Simulation summary

| Formula | Symmetry | Method | avg. distance from Li to its 6 NNs [Å] |
|---|---|---|---|
| Na3LiPo4Se4S4 | C222, orthorhombic | DFT-PBEsol | 2.857 |